With RPBE//rev-vdW-DF2, we obtain for SiH3N(CH3)2 adsorbed on Si-terminated C54-TiSi2(111) precovered with 8.8 CH3 per nm² (1.36 nm² cell) (remark: may include a further rebuilding of the surface; a rough estimate, and no saddle) a molecular penetration barrier of the covering layer, gas-phase reference of 2.53 eV.

Calculations on SiH3N(CH3)2 adsorbed on Si-terminated TaSi2(10-12) precovered with 7.9 Br per nm² (1.53 nm² cell) with RPBE//rev-vdW-DF2 (remark: the layer has a lower arrangement that the search missed; may include a further rebuilding of the surface; a rough estimate, and no saddle; the path's top lies elsewhere) yield a molecular penetration barrier of the covering layer, gas-phase reference of 2.47 eV.

With r²SCAN+rVV10//rev-vdW-DF2, we obtain for N2O adsorbed on Ru(0001) precovered with 3.1 Me-amd per nm² (1.59 nm² cell, Me-amd: N,N'-dimethylacetamidinate) (remark: a rough estimate, and no saddle) a molecular penetration barrier of the covering layer, gas-phase reference of 0.32 eV.

With r²SCAN+rVV10//rev-vdW-DF2, we obtain for Ti(N(CH3)2)2Cl2 adsorbed on Al-terminated γ-TiAl(110) precovered with 3.7 CH3CH(CH2)CH3 per nm² (1.37 nm² cell) (remark: may include a further rebuilding of the surface; the slab's lower magnetic state isn't used; a rough estimate, and no saddle; the path's top lies elsewhere) a molecular penetration barrier of the covering layer, gas-phase reference of 1.45 eV.